Calculated properties

* Tl2Ag2HgZn3As4Se12 [P1]: r²SCAN phononic thermal conductivity κph parallel to the crystallographic a axis at 300 K from the BTE at the r2SCAN level 0.23 W/(m K), b-axis κl at T = 300 K obtained by solving the BTE with the r²SCAN functional 0.26 W/(m K), κph ∥ c (300 K, BTE, r2SCAN) 0.37 W/(m K), MFP below which phonons contribute 50% of κ_lat at 300 K (r²SCAN, BTE) 11.4 nm, lattice contribution to the thermal conductivity at 300 K (directional average, single isotope per element, r2SCAN + BTE) 0.29 W/(m K), four-phonon contribution to the total scattering rate of heat-carrying phonons at 300 K (BTE, r2SCAN) 22.9 %
* Li3Ta3W2Fe5Ge5 [C2]: r2SCAN+rVV10 E_form -0.1 eV atom⁻¹
* La2AlI3 (lanthanum aluminum iodide) [P4/nmm]: r²SCAN mass per unit volume 5.32 g/cm3, E_coh per atom 3.78 eV atom⁻¹, electronic DOS g(EF) 0.482 per eV per atom
* SrBiScHfO6 [Pc]: r²SCAN B0 110 GPa
* Ga3AlN4 (gallium aluminum nitride) [Pmn21], temperature: 300: Boltzmann equation in r2SCAN directionally averaged lattice thermal conductivity κL at 300 K from the r2SCAN phonon BTE 131.92 W/(m K), smallest principal value of the lattice thermal conductivity tensor at 300 K calculated with the r²SCAN functional 128 W/(m K), r2SCAN Boltzmann-transport lattice thermal conductivity anisotropy (highest/lowest direction) at 300 K 1.04, ⟨Γ/ω⟩ (phonon BTE, r2SCAN, 300 K) 0.33 %, wave-like tunneling fraction of the lattice thermal conductivity at 300 K from the Boltzmann transport equation with r2SCAN 0.12 %
* Cu2ZnSiSe2S2 [C2]: r²SCAN phononic thermal conductivity κph parallel to the crystallographic a axis at 300 K from the BTE at the r2SCAN level 5.67 W/(m K), b-axis κl at T = 300 K obtained by solving the BTE with the r²SCAN functional 5.68 W/(m K), κph ∥ c (300 K, BTE, r2SCAN) 5.82 W/(m K), MFP below which phonons contribute 50% of κ_lat at 300 K (r²SCAN, BTE) 174.7 nm, lattice contribution to the thermal conductivity at 300 K (directional average, single isotope per element, r2SCAN + BTE) 5.76 W/(m K), four-phonon contribution to the total scattering rate of heat-carrying phonons at 300 K (BTE, r2SCAN) 12.1 %
* monoclinic GaAlO3 [C2/m], temperature: 300, grain: 20: Boltzmann equation in r2SCAN directionally averaged lattice thermal conductivity κL at 300 K from the r2SCAN phonon BTE 26.53 W/(m K), worst-direction phonon thermal conductivity kph at 300 K (Boltzmann transport, r2SCAN) 19.73 W/(m K), r2SCAN Boltzmann-transport lattice thermal conductivity anisotropy (highest/lowest direction) at 300 K 1.84, ⟨Γ/ω⟩ (phonon BTE, r2SCAN, 300 K) 0.92 %, wave-like tunneling fraction of the lattice thermal conductivity at 300 K from the Boltzmann transport equation with r2SCAN 1.09 %, average lattice thermal conductivity at 300 K for a grain size of 20 nm (r2SCAN) 8.1 W/(m K)
* MgZn2S3 [I-4m2]: r2SCAN+rVV10 E_form -1.2 eV atom⁻¹